polar orthorhombic (Pca21) Hf0.5Zr0.5O2 with Ba on 3.12% of the cation sites and compensating vacancies on 1.56% of the O sites ((111) film at +3% biaxial strain, one quasi-random Zr16Hf15BaO63 cell, uniform polarization reversal with oxygen crossing the cation planes, through Pbcm) was studied in r2SCAN+rVV10, where its mean anion–cation relative displacement equals 0.784 Å and its anion effective charge Z_eff averaged over its displacement equals -2.04 e.
Within r2SCAN+rVV10, polar orthorhombic (Pca21) ZrO2 with Nb on 6.25% of the cation sites and N on 3.12% of the anion sites (stress-free, one quasi-random Zr30Nb2O62N2 cell, uniform polarization reversal with the polar and spacer layers swapping roles) is found to have a mean anion–cation relative displacement of 0.573 Å and an anion effective charge Z_eff averaged over its displacement of -2.00 e.
polar orthorhombic (Pca21) HfO2 with Gd on 6.25% of the cation sites and compensating vacancies on 1.56% of the O sites ((001) film at -1% biaxial strain, one quasi-random Hf30Gd2O63 cell, uniform polarization reversal through the tetragonal structure) was studied in r2SCAN+rVV10 (remark: the tetragonal structure is distorted), where its mean anion–cation relative displacement equals 0.548 Å and its anion effective charge Z_eff averaged over its displacement equals -1.98 e.
polar orthorhombic (Pca21) HfO2 with Na on 6.25% of the cation sites and compensating vacancies on 4.69% of the O sites (stress-free, one quasi-random Hf30Na2O61 cell, uniform polarization reversal through the tetragonal structure) was studied in r2SCAN+rVV10 (remark: the tetragonal structure is distorted), where its mean anion–cation relative displacement equals 0.412 Å and its anion effective charge Z_eff averaged over its displacement equals -1.98 e.